RuMgLi2O4 [P2/m]; PBEsol+DMFT; long-time d-shell moment in the paramagnet (maximum over sites) 1.685 μ_B; largest equal-time local magnetic moment of any d shell 2.037 μ_B